formula  system  method  remark  result
bare diamond(100), with symmetric dimers (2×1)  C atom (in C2H5O; bonded to 2 H, O and C) of reacted EtOH (split into C2H5O (on C) and H (on C)), coverage 0.99 per nm²  HSE06 ΔSCF on r²SCAN+rVV10 geometries  not checked against measurements; other products may be lower  C 1s CLS relative to the free EtOH molecule, C bound to 2 H, O and C -0.71 eV
α-cristobalite SiO2(101) with 4.9 single silanols per nm²  C atom (bonded to 3 H and C; one of 9 alike) of intact adsorbed Ga(tBu)3, coverage 0.61 per nm²  HSE06 ΔSCF on r²SCAN+rVV10 geometries  not checked against measurements  core-level C 1s binding-energy shift (relative to C bonded to 3 H and C in gaseous Ga(tBu)3, a mean over 9 such atoms) -0.67 eV
Si0.5Ge0.5(100)(2×1) surface with one hydrogen atom bonded to each end of every dimer  C atom (in C2H6Ga; bonded to 3 H and Ga; one of 2 alike) of the adsorbed product of the step Si-H* + GaMe3 → Si-GaMe2* + CH4, coverage 0.82 per nm²  HSE06 ΔSCF on r²SCAN+rVV10 geometries  not checked against measurements; one random arrangement of the alloy; the product may have lower forms  chemical shift ΔEb of the C 1s core level relative to C with 3 H and one Ga as bonded neighbours in an isolated Ga(CH3)3 molecule -1.04 eV
ZrO2(-111) (monoclinic, hydroxylated, bridging OH at 4.5 nm⁻²)  C atom (bonded to 3 H and N; one of 3 alike) of intact adsorbed NMe3, coverage 0.75 per nm²  r²SCAN ΔSCF on r²SCAN+rVV10 geometries  not checked against measurements  core-level C 1s binding-energy shift (relative to C bonded to 3 H and N in gaseous NMe3) -1.00 eV; initial-state part of the C 1s shift (relative to C bonded to 3 H and N in gaseous NMe3) 0.32 eV; final-state (screening) part of the C 1s shift (relative to C bonded to 3 H and N in gaseous NMe3) -1.32 eV